{"compound": "ordered RbAt₃I₀.₅Br₀.₅", "space_group": "P1", "method": "r2SCAN+rVV10", "formation energy per atom [eV atom⁻¹]": -0.7}
{"compound": "La₂Mg", "space_group": "P6̄2m", "method": "r2SCAN", "formation energy per atom [eV atom⁻¹]": 0.0}
{"compound": "CaCsI₃", "space_group": "Cmcm", "method": "r2SCAN+rVV10", "formation energy per atom [eV atom⁻¹]": -1.9}
{"compound": "As₂BaCr₂", "space_group": "I4/mmm", "method": "r2SCAN", "formation energy per atom [eV atom⁻¹]": -0.7}
{"compound": "F₂HfK₂S₂", "space_group": "C2/m", "method": "r2SCAN", "formation energy per atom [eV atom⁻¹]": -2.6}
{"compound": "NNiSr", "space_group": "P4/mmm", "method": "r2SCAN+rVV10", "formation energy per atom [eV atom⁻¹]": -0.7}
{"compound": "Cl₄SW", "space_group": "I4", "method": "r2SCAN+D4", "formation energy per atom [eV atom⁻¹]": -1.0}
{"compound": "CsNaAs2", "space_group": "C2221", "method": "r2SCAN+rVV10", "formation energy per atom [eV atom⁻¹]": -0.6}
{"compound": "AlBaGe", "space_group": "P6̄m2", "method": "rev-vdW-DF2", "formation energy per atom [eV atom⁻¹]": -0.5}
{"compound": "Ba₈CaO₁₈Te₃", "space_group": "P3̄", "method": "r2SCAN", "formation energy per atom [eV atom⁻¹]": -2.5}
{"compound": "Sc4Re5Al3", "space_group": "P-6m2", "method": "r2SCAN", "formation energy per atom [eV atom⁻¹]": -0.4}
{"compound": "InRh₃Se₂Sn", "space_group": "R3̄m", "method": "r2SCAN", "formation energy per atom [eV atom⁻¹]": -0.5}
{"compound": "KH2Br3", "space_group": "C2/c", "method": "r2SCAN+rVV10", "formation energy per atom [eV atom⁻¹]": -0.8}
{"compound": "Ba₃Li₇Pd₂", "space_group": "P3̄m1", "system": "spin polarization neglected", "method": "r2SCAN", "formation energy per atom [eV atom⁻¹]": -0.2}
{"compound": "Zr2RuH", "space_group": "I4/mcm", "method": "PBE", "formation energy per atom [eV atom⁻¹]": -0.4}
{"compound": "S₂Sb", "space_group": "P3̄m1", "method": "PBEsol", "formation energy per atom [eV atom⁻¹]": -0.1}